Within r²SCAN+rVV10 shifted to the HSE06 gap, Rb₃CuMg₂Br₉ [C2/m] is found to have a refractive index at 589 nm (along b) of 1.67, a refractive index at 589 nm (at 21° from a) of 2.20 and a refractive index at 589 nm (at 24° from c) of 2.46.
Within r2SCAN meta-GGA, Y₆MgCu₂ [Immm] is found to have a Curie temperature of 13 K, a mean field temperature of 18 K, a Curie Weiss temperature of 16 K and a magnon bandwidth of 149 meV.
Cu₂CoSn₃S₈ [R3̄m] was studied in r²SCAN with spin–orbit coupling, where its magnetic anisotropy constant equals 0.024 MJ/m³ and its magnetic anisotropy energy equals 0.040 meV per magnetic atom.
Sc₂GaBi [Cmcm] was studied in r2SCAN meta-GGA, where its absorption of a small sphere in water (400 to 700 nm) equals 15 μm²/μm³ and its absorption of a small sphere in water (700 to 1350 nm) equals 5.1 μm²/μm³.
Within r2SCAN meta-GGA, SrCaGe4 [F-43m] is found to have a distance to the next valence band of 0.44 eV.
Within HSE06 hybrid DFT, SmGdV₂O₈ [I4̄m2] (remark: 4f levels left out) is found to have a computed band gap of 4.5 eV.
K₃AcSb₂O₆ [P3̄m1] was studied in r2SCAN meta-GGA, where its distance to the next valence band equals 0.31 eV.
V₄Mo₃Ru [Pmmm] was studied in r2SCAN meta-GGA, where its width of hyperbolic range equals 0.00 eV and its mean interband ε2 from 800 to 2500 nm equals 46.